Computed values

clean Ru(0001), band of the skeletal bend at C bonded to Co, O and three Ru (one mode per cell) at the reacting site after the step CoCp(CO)2 → Co(C5H5)(CO)* + CO*, supercell cross-section 1.0 nm²
functional: rev-vdW-DF2
remark: such values missed their lab check in r2SCAN+rVV10; the product may have lower forms
ν̃_harm: 318 cm⁻¹

(101)-oriented alpha-cristobalite SiO2 with 4.9 Q3 Si-OH surface sites per nm², band of the rock of CH3 bonded to Si (the highest in wavenumber of 3 such; 3 modes per cell) at the reacting site before the step O-SiMe3* + [AlMe2(OiPr)]2 → O-Al2Me3(OiPr)2* + SiMe4 (earlier: SiMe3(NMe2) binds at O-H and loses NMe2 as HNMe2), supercell cross-section 1.6 nm²
functional: PBEsol
remark: such values missed their lab check in r2SCAN+rVV10
intensity-weighted band center in the harmonic approximation: 830 cm⁻¹

β-Si3N4(0001) with 6.0 NH2/nm² and 6.0 NH/nm², band of the C-C stretch of CH bonded to two C and Ru (mixed with the bend of CH bonded to two C and Ru; 2 modes per cell) at the reacting site after the step N-H* + Ru(EtCp)(dmpd) → N-Ru(EtCp)* + Hdmpd (dmpd = 2,4-dimethylpentadienyl), supercell cross-section 1.5 nm²
functional: rev-vdW-DF2
remark: such values missed their lab check in r2SCAN+rVV10; the product may have lower forms
intensity-weighted band center in the harmonic approximation: 1349 cm⁻¹

hydroxylated m-HfO2(001) with 7.6 bridging OH/nm², gain peak (mostly the O-H stretch of hydrogen-bonded OH bonded to two Hf; the lower in wavenumber of 2 such) in the infrared difference spectrum (after less before, reacting groups only, field normal to the surface, 20 cm-1 line width) of the step O-H* + O-HfCl3* → (O)2HfCl2* + HCl (earlier: HfCl4 binds at O-H and loses Cl as HCl; one surface proton had also moved), supercell cross-section 1.1 nm²
functional: r²SCAN+rVV10
remark: such values missed their lab check in r2SCAN+rVV10; the product may have lower forms
ν̃_harm: 3027 cm⁻¹

2×1-reconstructed (100) face of silicon with each row consisting of identically oriented NH2–Si–Si–H dimers, band of the rock of CH2 bonded to C and N (mixed with the rock of CH3 bonded to C; one mode per cell) at the reacting site after the step N-H* + Hf(NEtMe)4 → N-Hf(NEtMe)3* + HNEtMe, supercell cross-section 1.2 nm²
functional: rev-vdW-DF2
remark: the product may have lower forms
ν̃_harm: 768 cm⁻¹

clean Mo(110), band of the W-F stretch of F bonded to Mo and W (2 modes per cell) at the reacting site after the step WF6 → WF5* + F*, supercell cross-section 1.1 nm²
functional: PBEsol
remark: such values missed their lab check in r2SCAN+rVV10; the product may have lower forms
intensity-weighted band center in the harmonic approximation: 499 cm⁻¹

amorphous InGaZnO4 with 6.9 OH per nm², gain peak (mostly the O-H stretch of hydrogen-bonded OH bonded to Ga and In) in the infrared difference spectrum (after less before, reacting groups only, field normal to the surface, 20 cm-1 line width) of the step O-SiH2(NEt2)* + H2O → O-SiH2(OH)* + HNEt2 (earlier: SiH2(NEt2)2 binds at O-H and loses NEt2 as HNEt2), 1.2 nm² cell
functional: r²SCAN+rVV10
remark: such values missed their lab check in r2SCAN+rVV10; one small patch, and a learned potential made the glass; the product may have lower forms
ν̃_harm: 3219 cm⁻¹

zinc monoselenide, Al_{Zn}-Li_{Zn}, charge 0, Cs symmetry, local vibrational mode: the 2nd highest of 6
functional: r²SCAN
ν_harm: 390 cm⁻¹
harmonic vibrational frequency (64-site supercell, single k-point): 398 cm⁻¹
harmonic mode frequency ω (defect Li as ⁶Li instead of ⁷Li): 420 cm⁻¹

clean Co(0001), band of the symmetric Hf-Cl stretch of Cl bonded to Hf (one mode per cell) at the reacting site after the step HfCl4 → HfCl3* + Cl*, supercell cross-section 0.8 nm²
functional: r²SCAN+rVV10
remark: such values missed their lab check in r2SCAN+rVV10; the product may have lower forms
ν̃_harm: 342 cm⁻¹

α-aluminum(III) oxide (R-3c), C_{O}-Zr_{Al}, charge +1, C1 symmetry, local vibrational mode: the only one
functional: RPBE at r²SCAN's lattice
remark: its lab check passed, but had no case like this; may lie within the host's longitudinal optical band
harmonic vibrational frequency (80-site supercell, single k-point): 929 cm⁻¹

cubic yttrium sesquioxide, Zr_{Y}-H_{i}, charge 0, C1 symmetry, local vibrational mode: the highest of 3
functional: PBEsol at r²SCAN's lattice
ν_harm: 1114 cm⁻¹

3C-carborundum (F-43m), point defect C_{i}, 3C polytype, charge 0, D2d symmetry, local vibrational mode: the highest of 2, mainly a stretch of C-C
functional: r²SCAN
remark: the ground state's spin is unsure
ν_harm: 1432 cm⁻¹
harmonic frequency with ¹³C substituted for ¹²C at the defect C atom: 1404 cm⁻¹
wavenumber ν̃ in the harmonic approximation (C-13 replacing one C-12 atom 1.38 Å away from the defect's C): 1404 cm⁻¹